Calculated properties

ferroelectric LiNbO₃ [R3c, #161], biaxially strained by +1% in the (11-20) plane
functional: DFT-HSE06
calculated direct band gap: 5.101 eV
energy relative to the unstrained structure: 1.605 meV per atom
avg. in-plane stress (+ = tension): 2.411 GPa
expt.: unstrained LiNbO3 (R3c): smallest direct gap 4.3 eV (single crystal, 298 K, direct transition)